Computed values

| compound | space group | system | theory | remark | result |
|---|---|---|---|---|---|
| GeBi₂Sb₂Te₇ | P3m1, #156 | - | HSEsol | doubtful: the step to a band edge, which was taken from another method's bands, may not hold here | calculated band gap 0.49 eV |
| TiCoNiSi₆ | P3m1, #156 | - | SevenNet-0 (machine-learned potential) | - | average volume per atom 14.2 Å^3/atom |
| Zn2GeSe3 | P3m1 | - | LDA+SOC | - | hole effective mass mh* harmonically averaged over directions 0.461 m₀ |
| CaCeCuO₄ | Aem2, #39 | -0.5% biaxial strain parallel to (001) | MACE-MPA-0 (machine-learned potential) | - | average volume per atom 12.9 Å^3/atom |